With r2SCAN, we obtain for Sc4FeIr (C2/c) a largest spin magnetic moment in an atom-centered sphere of 2.04 μ_B.
With r2SCAN+rVV10, we obtain for rhodium hexafluoride (Pnma) a largest spin magnetic moment in an atom-centered sphere of 1.31 μ_B and a ΔE (lowest non-altermagnetic order minus lowest altermagnetic order) of -5.1 meV per magnetic atom.
With r2SCAN+U, we obtain for CsAgCeBr5 (C2/c) a largest spin magnetic moment in an atom-centered sphere of 1.01 μ_B, an average spin splitting in the highest 1 eV of occupied states of 0.003 eV, a mean spin splitting ⟨ΔE_s⟩ of the empty bands (lowest 1 eV) of 0.005 eV and a ΔE (lowest non-altermagnetic order minus lowest altermagnetic order) of 0.0 meV per magnetic atom.
With r2SCAN, we obtain for Cr3PdB3 (Cmcm) a largest spin magnetic moment in an atom-centered sphere of 2.31 μ_B and a ΔE (lowest non-altermagnetic order minus lowest altermagnetic order) of -122 meV per magnetic atom.
With r2SCAN+U, we obtain for NiAsO3 (P1) a largest spin magnetic moment in an atom-centered sphere of 1.71 μ_B.
Calculations on Ce2AmN3 (Immm) with r2SCAN yield a largest spin magnetic moment in an atom-centered sphere of 5.73 μ_B.
Calculations on orthorhombic Mn2B (Fddd) with r2SCAN yield a largest spin magnetic moment in an atom-centered sphere of 2.55 μ_B.
Calculations on Ca3CoGa3 (C2/m) with r2SCAN yield a largest spin magnetic moment in an atom-centered sphere of 1.56 μ_B.